When B20 iron monosilicide is calculated with r²SCAN, the atomic volume is 11 Å3/atom.
When Ba2Pd4Sn3Bi (space group P-4m2) is calculated with HSE, the atomic volume is 25 Å3/atom.
When Sc3SbIn2F14 (space group Imm2) (at 20 GPa) is calculated with CHGNet 0.3.0 (machine-learned potential), the atomic volume is 13 Å3/atom.
We ran GGA-PBEsol on SrPtP6 (space group C2/m) and found that its atomic volume is 21 Å3/atom.
When Li2CuSbS4 (space group Pc) (-2% biaxial strain in the (001) plane) is calculated with GGA-PBEsol, the atomic volume is 20 Å3/atom.
When Co2Ag2Ir3 (space group Cm) (-0.8% biaxial strain in the (001) plane) is calculated with SevenNet-0 (machine-learned potential) (remark: doubtful: it relaxed to a cell whose proportions differ from the given one's by over 8%), the atomic volume is 15 Å3/atom.
When WIrO4 (space group Cmmm) (-0.5% (100) biaxial strain) is calculated with PET-OMAD-S (machine-learned potential), the atomic volume is 11 Å3/atom.
When bcc argon is calculated with HSE06+D3, the atomic volume is 44 Å3/atom.
When Mg2InVO6 (space group R3) is calculated with SevenNet-l3i5 (machine-learned potential), the atomic volume is 11 Å3/atom.
When Cu2InAlSe4 (space group Ama2) is calculated with r²SCAN, the atomic volume is 23 Å3/atom.
When AgFe2SbTe4 (space group Fmm2) is calculated with r²SCAN (remark: not the ground state), the atomic volume is 32 Å3/atom.
When K2Mg2SbBi (space group P4mm) is calculated with DFT-LDA, the atomic volume is 31 Å3/atom.